ZnInGaO4 [R3m], N on O's site, ordered model, (3 Ga + 1 Zn)-coordinated O site, neutral, 1 unpaired electron, 1e20 defects/cm³
functional: r²SCAN + T-matrix and Boltzmann transport
remark: this method missed its lab check; leaves out scattering by the defect's spin or reorientation; the real, disordered material conducts heat much less well
mean phonon scattering rate at 0.5 THz due solely to defect-induced IFC changes: 0.0010 ns⁻¹
mean phonon scattering rate at 1 THz due solely to defect-induced IFC changes: 0.022 ns⁻¹
mean phonon scattering rate at 1.5 THz due solely to defect-induced IFC changes: 0.15 ns⁻¹
mean phonon scattering rate at 2 THz due solely to defect-induced IFC changes: 0.72 ns⁻¹
mean phonon scattering rate at 3 THz due solely to defect-induced IFC changes: 15 ns⁻¹
mean phonon scattering rate at 4 THz due solely to defect-induced IFC changes: 5.3 ns⁻¹

MgO [Fm-3m, No. 225], Mg-site Sb, defects of charge +3 at 1 × 10²⁰ cm⁻³, no scattering by free electrons or holes
functional: PBEsol (partly with r²SCAN force constants) + T-matrix and Boltzmann transport
remark: the same calculation in r2SCAN missed its lab check on dopants that give free carriers; the defect's scattering is probably a little low
mean phonon scattering rate at 2 THz due solely to defect-induced IFC changes: 0.72 ns⁻¹
mean phonon scattering rate at 3 THz due solely to defect-induced IFC changes: 3.0 ns⁻¹
mean phonon scattering rate at 4 THz due solely to defect-induced IFC changes: 6.9 ns⁻¹
mean phonon scattering rate at 6 THz due solely to defect-induced IFC changes: 61 ns⁻¹
mean phonon scattering rate at 8 THz due solely to defect-induced IFC changes: 140 ns⁻¹
mean phonon scattering rate at 12 THz due solely to defect-induced IFC changes: 240 ns⁻¹

4H-SiC [P63mc], Ti on Si's site, 4H polytype, quasi-cubic (k) Si site, neutral, 1e20 defects/cm³
functional: PBEsol (partly with r²SCAN force constants) + T-matrix and Boltzmann transport
remark: the same calculation in r2SCAN missed its lab check; from a small supercell, whose images affect the defect strongly
mean phonon scattering rate at 2 THz due solely to defect-induced IFC changes: 0.21 ns⁻¹
mean phonon scattering rate at 3 THz due solely to defect-induced IFC changes: 1.1 ns⁻¹
mean phonon scattering rate at 4 THz due solely to defect-induced IFC changes: 3.7 ns⁻¹
mean phonon scattering rate at 6 THz due solely to defect-induced IFC changes: 36 ns⁻¹
mean phonon scattering rate at 8 THz due solely to defect-induced IFC changes: 87 ns⁻¹
mean phonon scattering rate at 12 THz due solely to defect-induced IFC changes: 30 ns⁻¹

β-Ga2O3 [C2/m], Zn on Ga's site, tetrahedral Ga site, charge -1, no free-carrier scattering, 1e20 defects/cm³
functional: HSE06 (partly with r²SCAN force constants) + T-matrix and Boltzmann transport
remark: the same calculation in r2SCAN missed its lab check on dopants that give free carriers; the defect's scattering is probably a little low
mean phonon scattering rate at 1.5 THz due solely to defect-induced IFC changes: 0.39 ns⁻¹
mean phonon scattering rate at 2 THz due solely to defect-induced IFC changes: 1.8 ns⁻¹
mean phonon scattering rate at 3 THz due solely to defect-induced IFC changes: 11 ns⁻¹
mean phonon scattering rate at 4 THz due solely to defect-induced IFC changes: 31 ns⁻¹
mean phonon scattering rate at 6 THz due solely to defect-induced IFC changes: 47 ns⁻¹